Calculated properties

Formula; Space group; Case; Functional; Seebeck coefficient at 900 K (doping 1e+18 per cm³) [μV/K]; Seebeck coefficient at 900 K (doping 1e+19 per cm³) [μV/K]; Seebeck coefficient at 900 K (doping 1e+20 per cm³) [μV/K]; Seebeck coefficient at 900 K (doping 1e+21 per cm³) [μV/K]
HfGe2F8; C2/m; electrons; HSE06+SOC; -745; -547; -349; -153